Calculated properties

r²SCAN gives LiNbO3-type zinc metagermanate a direction-averaged hole mass mh (harmonic mean) of 2.459 m₀. GGA-PBE gives ordered Mg0.5Zn0.5Se (P3m1, no. 156) a direction-averaged hole mass mh (harmonic mean) of 0.347 m₀.